When CoRb2O3 in Cmce is calculated with r2SCAN+U, the VB1–VB2 splitting in the spin channel of the VBM is 0.00 eV.
When Y2NiRh2 in Immm is calculated with r²SCAN, the formation energy per atom is -0.7 eV per atom.
When C6H4N6O8Pb3 in C2/c is calculated with r2SCAN+rVV10, the average Bader charge of Pb is 1.45 e, the average Bader charge of C is 1.93 e, the average Bader charge of O is -1.27 e, the average Bader charge of N is -1.34 e and the average Bader charge of H is 0.57 e.
We ran r2SCAN+U on SrNiF4 in I4/mcm and found that its formation energy per atom is -3.2 eV per atom.
When NiSc3B7 in Cmcm is calculated with r²SCAN, the formation energy per atom is -0.7 eV per atom.
When Y4PSe3 in Cmmm is calculated with r²SCAN, the maximum ρλ over the transport axes is 25.4 ×10⁻¹⁶ Ω m².
We ran r²SCAN on Pd2BaP in Cmmm and found that its electronic density of states at the Fermi level N(EF) is 0.27 per eV per atom.
When BiRh4Ba2Sb3 in P-4m2 is calculated with r²SCAN, the electron occupation of the 6p subshell per bismuth atom is 3.4, the Bi 6p-band center vs. EF (occupied states) is -3.31 eV, the electron occupation of the 5s subshell per antimony atom is 1.6, the Sb 5s-band center vs. EF (occupied states) is -9.84 eV, the electron occupation of the 5p subshell per antimony atom is 3.6 and the Sb 5p-band center vs. EF (occupied states) is -3.44 eV.
We ran r²SCAN on V2ZrB2 in I4/mmm and found that its unscreened Drude ħω_p is 4.91 eV, its lowest principal unscreened plasma frequency is 4.68 eV, its lowest plasmon energy ħω_pl is 20.25 eV, its solar absorptivity of the opaque material is 42 %, its light transmittance τv of a 10 nm layer is 19 % and its hyperbolic bandwidth is 0.00 eV.
We ran r2SCAN+rVV10 shifted to the HSE06 gap on PbRbCs2Br5 in Immm and found that its photon energy at which the direct absorption coefficient reaches 1 μm⁻¹ is 3.46 eV, its theoretical absorption onset relative to the band gap is 0.09 eV, its photon energy at which the direct absorption coefficient reaches 10 μm⁻¹ is 3.46 eV, its α_direct at λ = 589 nm is 0.00 per μm and its ideal solar cell efficiency for a 0.5 μm thick absorber with direct absorption only is 1.4 %.
We ran r²SCAN on Ba2CuAu3Al4 in P-4m2 and found that its perceptual lightness L* is 84, its a* is -4, its b* coordinate in CIELAB colour space is 7 and its CIE 1976 a,b chroma is 8.
When HfMgLa2O6 in R-3 is calculated with r²SCAN, the average Bader volume per La atom is 18.3 Å³, the average Bader volume per Mg atom is 4.5 Å³, the average Bader volume per Hf atom is 9.5 Å³ and the average Bader volume per O atom is 13.4 Å³.
We ran r²SCAN on In5Ga2Sn5 in C2/m and found that its electronic density of states at the Fermi level N(EF) is 0.46 per eV per atom.
We ran r²SCAN on CuFe2Se4 in Fd-3m and found that its plasma energy ħω_p is 2.47 eV, its RMS Fermi velocity is 2.59 ×10⁵ m/s and its ρ0 × λ is 22.5 ×10⁻¹⁶ Ω m².
We ran r²SCAN on Zn6Sr5Ba in Cmmm and found that its bulk modulus B0 is 27 GPa.
We ran r2SCAN+rVV10 on Cs2OsBrCl5 in I4mm and found that its E_hull is 2 meV/atom, its cohesive energy is 3.51 eV per atom, its ρ is 4.45 g/cm³ and its formation energy with SOC is -1.494 eV per atom.